Computed values

rev-vdW-DF2 run on B in a subsurface interstitial site below the Si-terminated (011) face of RhSi in the MnP structure, axes b < a < c, 1.3 B atoms/nm², most stable site up to 2.15 Å deep (remark: metastable, as a structure with a displaced host atom lies lower) finished: largest displacement of a host atom = 0.29 Å, strain energy of the host lattice = 0.70 eV
rev-vdW-DF2 run on dissociation of adsorbed SiH3N(CH3)2 into adsorbed SiH2N(CH3)2 and H on F-covered, Si-terminated tetragonal MoSi2(112) (14.5 F nm⁻²), 1.24 nm² surface supercell (remark: this method missed its lab check on clean surfaces' barriers; the layer has a lower arrangement that the search missed; the barrier may be too high, as the path starts above the reactants' lowest state; the surface itself rearranges; the layer rearranges into a higher form than its reference, and a lower one may exist; may include a further rebuilding of the surface) finished: energy of the transition state relative to the gas-phase reactant = 0.55 eV, energy of the transition state less that on the clean surface, both relative to the gas = 1.43 eV
RPBE//rev-vdW-DF2 run on the reaction Ir(C2H4)2(acac)* → Ir(CH3C(O)CC(CH3)O)(C2H4)2* + H* on Ir(111) precovered with 11.2 Al per nm², 1.61 nm² cell, acac: acetylacetonate (remark: the barrier may be too high, as the path starts above the reactants' lowest state; the surface itself rearranges; the search may have missed a lower arrangement of the layer) finished: energy of the transition state relative to the gas-phase reactant = 0.65 eV
r²SCAN+rVV10 run on initially bare tetragonal SrTiO3(001), TiO2-ended, after replacing 9.9 O per nm² by S, surface unit cell of 1.21 nm² (remark: a rebuilt layer, which a real surface needn't reach; from a provisional projection) finished: mean ICOHP of the intact back bonds to O before the modification (surface Sr bonded to 2 S of the added atoms) = -0.57 eV, mean ICOHP of the intact back bonds to O after the modification (surface Sr bonded to 2 S of the added atoms) = -0.65 eV